1. NaTi5O10 (P2/m): DFT (r2SCAN) crystallographic density D<sub>x</sub> 3.65 g/cm3, energy above the convex hull of competing phases 96 meV atom⁻¹, energy of cohesion 6.42 eV per atom, density of states at the Fermi level 0.18 per eV per atom
2. ZrPd<sub>5</sub>Si (P4/mmm): DFT (r2SCAN) crystallographic density D<sub>x</sub> 9.86 g/cm3, energy of cohesion 5.20 eV per atom, density of states at the Fermi level 0.247 per eV per atom